{"formula": "H interstitial in amorphous In-Ga-Zn-O (In:Ga:Zn = 1:4:1)", "case": "Fermi energy at EC, chemical potential set by ½H2", "xc": "HSE06 (relaxed in HSE06)", "remark": "a learned potential made the glass; the activation energy is too high, to judge by measurements", "sample-to-sample σ of the lowest-site formation energy plus long-range migration barrier, q = +1 [eV]": 0.13}